crystal & symmetry & case & method & calculated band gap Eg [eV] \\
\hline
SrCa2Sb2 & P-3m1 & - & LDA & 1.02 \\
ordered Zn0.75Cd0.25 & R-3m & with the lattice vectors of Zn3In & HSE06 & 0.00 \\